First-principles data

When TaNb2Mo3 (Cmmm) is calculated with HSE06, the enthalpy of formation is -0.09 eV/atom.

We ran r2SCAN on Cs<sub>2</sub>F<sub>5</sub>Ni (No. 123) (remark: doubtful) and found that its orientationally averaged effective hole mass (harmonic average) is 1.546 m₀.

We ran mBEEF on ordered PbS<sub>0.4</sub>Se<sub>0.6</sub> (No. 139) (-1.5% (001) biaxial strain) and found that its computed lowest direct band-gap energy E<sub>dir</sub> is 0.654 eV.

We ran PBEsol+DMFT on FeMn<sub>5</sub> (No. 65) and found that its max. long-lived d moment (PM state) is 0.754 μ_B, its maximum instantaneous local moment of a d shell is 2.180 μ_B and its quasiparticle mass renormalization is 1.908.

We ran PBEsol on Ir<sub>2</sub>ScZr (No. 12) and found that its cell volume per atom is 16.8 Å³/atom.

We ran PBEsol on KS (P-6m2) and found that its cell volume per atom is 29.5 Å³/atom.

When Ba<sub>2</sub>CdO<sub>3</sub> (No. 164) is calculated with LAK, the cell volume per atom is 18.8 Å³/atom.

We ran HLE16 on CaCu<sub>2</sub>O<sub>4</sub>Si (No. 121) and found that its effective mass of electrons is 0.46 m₀.

We ran PBEsol+D3(BJ) on ordered Ba<sub>0.25</sub>Sr<sub>0.25</sub>Ca<sub>0.5</sub>O (No. 65) (remark: doubtful) and found that its effective mass of electrons is 0.54 m₀.

When As<sub>2</sub>CuSr<sub>2</sub>Zn (No. 187) is calculated with PET-MAD-S 1.6 (machine-learned potential) (remark: without LO-TO splitting), the top zone-centre optical mode is 229 cm^-1.

We ran HISS+SOC on ordered In<sub>0.5</sub>Al<sub>0.5</sub>P<sub>0.125</sub>As<sub>0.875</sub> (No. 160) and found that its effective mass of electrons is 0.10 m₀.

We ran r2SCAN on BiNbOs (No. 216) and found that its min. optical phonon freq. at Γ (imag. as negative) is 160.7 cm^-1, its orientation-averaged phonon thermal conductivity at room temperature is 13.47 W/(m·K) and its average κ<sub>L</sub> at room temperature (isotopically pure) is 13.53 W/(m·K).